Computed values

* PdRuMoO6 in P1: r²SCAN V/N 12 Å³ per atom
* triclinic CsCe(BO3)(CN2) in P-1: r2SCAN+rVV10 V/N 16 Å³ per atom
* Sc2MoO5 in C2/m: r²SCAN V/N 11 Å³ per atom
* triclinic FeCuC in P-1: r²SCAN V/N 11 Å³ per atom
* rhombohedral Li2NiSc2O5 in R3m: r²SCAN V/N 10 Å³ per atom
* tetragonal U4Co4GaAl in P4/m: r²SCAN V/N 17 Å³ per atom
* orthorhombic Te2S4 in Cmc21, NM calculation: r2SCAN+rVV10 V/N 27 Å³ per atom
* rhombohedral CaFe4V2O12 in R3m: r2SCAN+U V/N 12 Å³ per atom